Simulation summary

## tetragonal Ga2Ni2La (space group I4/mmm, No. 139), on the lattice of LaAg2Ga2
r2SCAN meta-GGA results
mean distance to the closest neighbouring atom: 2.641 Å
mean bond length between the Ni site and its 4 nearest neighbours: 2.440 Å

## rhombohedral Ge7Si3 (space group R3m, No. 160)
GFN1-xTB (tight binding) results
atomic volume: 23.6 Å3/atom

## monoclinic NbWS2Se2 (space group Cm, No. 8)
HISS+SOC results
density of states within about 0.4 eV of the Fermi energy: 0.322 states/eV per atom

## cubic IrCu2Ti (space group Fm-3m, No. 225)
HSE06 hybrid DFT results
calculated bandgap: 0.00 eV

## cubic Ru4CrV3 (space group Im-3m, No. 229)
DFT (PBEsol) results
wavenumber of the lowest-lying optical phonon at the Brillouin zone centre (negative if imaginary): -85.40 1/cm

## rhombohedral Ag2TeI6 (space group R-3, No. 148)
r2SCAN+D3(BJ) results
formation energy per atom: -0.44 eV atom⁻¹

## VMnIn (space group I4mm)
MACE-MPA-0 (machine-learned potential) results
formation energy per atom: 0.04 eV atom⁻¹

## monoclinic Sn3SiO8 (space group C2, No. 5)
DFT (PBEsol) results
mean separation ⟨d⟩ between tin and its 4 closest neighbors: 1.946 Å
mean separation ⟨d⟩ between silicon and its 4 closest neighbors: 1.635 Å

## rhombohedral MoLi3O3F3 (space group R3, No. 146), at 3 GPa
TASK results
calculated smallest valence-to-conduction band gap at the same k-point: 5.099 eV

## BaGe2Br6 (space group C2/m)
r2SCAN+rVV10 results
mean bond length between the Ba site and its 6 nearest neighbours: 3.180 Å

## tetragonal SnCdCu2Te4 (space group I-42m, No. 121), +2.25% uniaxial strain along [100], other dimensions held
r2SCAN meta-GGA results
remark: doubtful: the gap is so narrow that the bands may be crossed or inverted
calculated bandgap: 0.08 eV

## tetragonal ZnIr3 (space group P4/mmm, No. 123)
SevenNet-l3i5 (machine-learned potential) results
remark: without LO-TO splitting
top zone-centre optical mode: 177 1/cm